monoclinic Nb1 S2 Se6 W3 [Cm, No. 8], biaxially strained by +1.6% in the (001) plane, cell otherwise fixed by PBE -> calculated bandgap 0.00 eV
cubic Ba2 O7 Ta2 [Fd-3m, No. 227] by HSE06@PBE -> calculated bandgap 2.67 eV